Computed values

| compound | system | method | remark | Arrhenius E_a for molecular desorption at 250 °C [eV] | log10 of the molecular desorption rate constant in s⁻¹ at 150 °C | log10 of the molecular desorption rate constant in s⁻¹ at 250 °C | log10 of the molecular desorption rate constant in s⁻¹ at 350 °C | log10 of the molecular desorption rate constant in s⁻¹ at 450 °C |
|---|---|---|---|---|---|---|---|---|
| amorphous SiO2 surface with an OH density of 4.1 nm⁻² | dicarbonyl(methylcyclopentadienyl)(nitrosyl)molybdenum adsorbed, 1.45 nm² cell | transition-state theory on ωB97M-V//r2SCAN+rVV10 | not checked against measurements; one patch of a glass that a learned potential made; the slab has a lower form | 1.24 | 4.5 | 7.3 | 9.2 | 10.6 |